crystal	symmetry	system	method	remark	result
Nb4Ga3	P6/mmm	-	PBEsol	-	density 8.574 g/cm³; mean distance to the nearest neighbour 2.597 Å; lattice constant a 5.100 Å; lattice constant c 4.993 Å; mean distance from the Ga site to its 12 nearest neighbours 2.772 Å
Pb3Zn3SeTe5	P3m1	-	r2SCAN+rVV10	doubtful: it includes the strain energy of another functional's geometry	formation energy -0.4 eV/atom
CuAg3Hg2Si2S8	P1	at 0.5 GPa	r2SCAN	-	hole mass (harmonic mean over directions) 0.688 m_e
NaGaTe2	P-4m2	(001)-plane biaxial strain: -0.5%	PBEsol	-	calculated band gap 0.3 eV